crystal, symmetry, system, functional, result, experiment
Y₂RhAgAl₄, Amm2, -, r²SCAN, lattice constant a 6.948 Å; lattice constant b 4.285 Å; lattice constant c 10.33 Å; density 5.362 g/cm³; mean distance to the nearest neighbour 2.665 Å, -
SnGe₂SiO₈, C2/m, -, r²SCAN, lattice constant a 8.781 Å; lattice constant b 5.852 Å; lattice constant c 4.471 Å; density 6.073 g/cm³; mean distance to the nearest neighbour 1.841 Å; β of the conventional cell 91.04 °, -
NaCdPS₄, I4̄, -, r²SCAN, lattice constant a 6.428 Å; lattice constant c 9.032 Å; density 2.622 g/cm³; mean distance to the nearest neighbour 2.218 Å, -
In2Ga2S3Se, R3m, -1% biaxial strain in the (0001) plane, r2SCAN+D3(BJ), lattice constant a 3.736 Å; lattice constant c 48.44 Å; density 4.629 g/cm³; mean distance to the nearest neighbour 2.449 Å; shortest distance from In to its first shell of neighbours 2.490 Å; longest distance from In to its first shell of neighbours 2.784 Å, -
YScAlN₃, P3m1, uniaxially strained by -1.6% along [11̄00], r²SCAN, lattice constant a 3.161 Å; lattice constant c 7.776 Å; density 4.951 g/cm³; mean distance to the nearest neighbour 2.184 Å; shortest distance from Al to its first shell of neighbours 2.098 Å; longest distance from Al to its first shell of neighbours 2.180 Å, -
SnGeSi₄, P3m1, -, r²SCAN, lattice constant a 4.002 Å; lattice constant c 9.847 Å; density 3.693 g/cm³; mean distance to the nearest neighbour 2.410 Å; shortest distance from Ge to its first shell of neighbours 2.412 Å; longest distance from Ge to its first shell of neighbours 2.438 Å, -
Mg₃HfTi₂N₆, C2/m, -, r²SCAN, lattice constant a 5.317 Å; lattice constant b 9.214 Å; lattice constant c 5.332 Å; density 5.811 g/cm³; mean distance to the nearest neighbour 2.125 Å; β of the conventional cell 109.4 °, -
La₄TeSe₃At₄, Cm, -, r2SCAN+D3(BJ), lattice constant a 22.79 Å; lattice constant b 4.937 Å; lattice constant c 8.625 Å; density 6.070 g/cm³; mean distance to the nearest neighbour 3.134 Å; β of the conventional cell 97.17 °, -
Ti₃Cu₄, I4/mmm, under biaxial strain of -1% in the (001) plane, r²SCAN, lattice constant a 3.083 Å; lattice constant c 19.99 Å; density 6.951 g/cm³; mean distance to the nearest neighbour 2.561 Å; shortest distance from Ti to its first shell of neighbours 2.600 Å; longest distance from Ti to its first shell of neighbours 3.176 Å, "unstrained Ti3Cu4 (tetragonal, I4/mmm): a = 3.13, c = 19.94 Å"
InBiS₂, C2/m, under 2 GPa, GGA-PBEsol, lattice constant a 16.85 Å; lattice constant b 3.698 Å; lattice constant c 6.346 Å; density 6.565 g/cm³; mean distance to the nearest neighbour 2.606 Å; shortest distance from S to its first shell of neighbours 2.563 Å, -
Ga₃Al₂P₂As₃, R3m, -, r²SCAN, lattice constant a 3.951 Å; lattice constant c 48.40 Å; density 4.185 g/cm³; mean distance to the nearest neighbour 2.402 Å, -
Pb₃SnS₄, P4/mmm, -, r²SCAN, lattice constant a 4.199 Å; lattice constant c 11.87 Å; density 6.890 g/cm³; mean distance to the nearest neighbour 2.941 Å, -